Compound, Symmetry, Theory, Result
Hf3Ru4Sc, "Pmmm, No. 47", r2SCAN, bulk modulus B 197 GPa
AlGaSe2, "C2/c, No. 15", r²SCAN+rVV10, average QTAIM charge of Ga 0.58 e; average QTAIM charge of Al 2.22 e; average QTAIM charge of Se -1.40 e